First-principles data

Formula & Case & Method & Remark & Result \\
\hline
pristine W(110) & reaction CH3S* → CH3* + S* at a full inhibitor layer of methanethiol (bound by MeSH → CH3S* + ½ H2; 8.1 per nm²), 1.48 nm² surface unit cell & transition-state theory on rev-vdW-DF2//r2SCAN+rVV10 & r2SCAN+rVV10 missed its lab check on layers' densities and losses; a higher saddle may lie on the way; other bonds change too; the products may lie far above their lowest places; with estimated vibrations & log10 of the rate constant of the reverse reaction in s⁻¹ at 250 °C 6.9 \\
bare Ru(0001) & reaction PC4H11O3* + PC4H10O3* → P2C8H19O5* + H2O* at a full inhibitor layer of butylphosphonic acid (bound by BuPO3H2 → PC4H10O3* + ½ H2; 5.7 per nm²), 1.57 nm² cell & transition-state theory on rev-vdW-DF2//r2SCAN+rVV10 & r2SCAN+rVV10 missed its lab check on layers' densities and losses; a lower path may exist; other bonds change too; the products may lie far above their lowest places; with estimated vibrations & log10 of the rate constant of the reverse reaction in s⁻¹ at 250 °C 6.8 \\
clean (100) surface of TiN & reaction [C4H3S]* + Mo(CO)6 → [C4H3S]Mo(CO)5* + CO at a full inhibitor layer of thiophene (bound by thiophene → C4H3S* + ½ H2; 3.9 per nm²), 1.78 nm² supercell, gas pressure 10 Pa & transition-state theory on rev-vdW-DF2//r2SCAN+rVV10 & not checked against measurements; other bonds change too; with estimated vibrations & log10 of the rate constant of the reverse reaction in s⁻¹ at 250 °C 12.8 \\
a-HfO2 surface covered with fluorine at 6.7 atoms/nm² & reaction HfCl4 → HfCl3* + Cl*, 1.19 nm² supercell, gas pressure 10 Pa & transition-state theory on optB88-vdW//r2SCAN+rVV10 & r2SCAN+rVV10 missed its lab check on sticking probabilities; a lower path may exist; an unconfirmed saddle; one patch of a glass that a learned potential made; the saddle may be that of another motion; the slab has a lower form; with estimated vibrations & log10 of the rate constant of the reverse reaction in s⁻¹ at 250 °C 7.6 \\
pristine Mo(110) & reaction C2H5S* → C2H5* + S* at a full inhibitor layer of ethanethiol (bound by EtSH → C2H5S* + ½ H2; 5.9 per nm²), 1.54 nm² surface unit cell & transition-state theory on rev-vdW-DF2//r2SCAN+rVV10 & r2SCAN+rVV10 missed its lab check on layers' densities and losses; the products may lie far above their lowest places; with estimated vibrations & log10 of the rate constant of the reverse reaction in s⁻¹ at 250 °C 8.9 \\
pristine Cu(111) & reaction Hf(OiPr)4 → C12H27HfO4* + H* (by C-H scission; Hf(OiPr)4 = tetraisopropoxohafnium) at a full inhibitor layer of acetic acid (bound by AcOH → C2H3O2* + ½ H2; 6.7 per nm²), 1.48 nm² supercell, gas pressure 10 Pa & transition-state theory on optB88-vdW//r2SCAN+rVV10 & not checked against measurements; a product has no bond to the surface, and might desorb; the inhibitors move aside, over an unknown barrier; with estimated vibrations & log10 of the rate constant of the reverse reaction in s⁻¹ at 250 °C 4.7 \\
a-Al2O3 surface covered with fluorine at 7.2 atoms/nm² & reaction Hf(NEtMe)4 → Hf(NEtMe)3* + NEtMe* (Hf(NEtMe)4 = tetrakis(ethylmethylamido)hafnium), 2.22 nm² supercell, gas pressure 10 Pa & transition-state theory on ωB97M-V//r2SCAN+rVV10 & r2SCAN+rVV10 missed its lab check on sticking probabilities; one patch of a glass that a learned potential made; the slab has a lower form & log10 of the rate constant of the reverse reaction in s⁻¹ at 250 °C -6.2; log10 of the reaction probability per surface collision at 250 °C 0.0 \\
amorphous InGaZnO4 surface with an OH density of 6.9 nm⁻² & reaction O-H* + MoF6 → O-MoF5* + HF (with that O pulled off the surface in the product's settled form), 1.16 nm² supercell, gas pressure 10 Pa & transition-state theory on r2SCAN+rVV10 & this method missed its lab check on sticking probabilities; a lower, reacted state exists; one patch of a glass that a learned potential made; other bonds change too; the slab has a lower form; with estimated vibrations & log10 of the rate constant of the reverse reaction in s⁻¹ at 250 °C 7.8; log10 of the reaction probability per surface collision at 250 °C 0.0 \\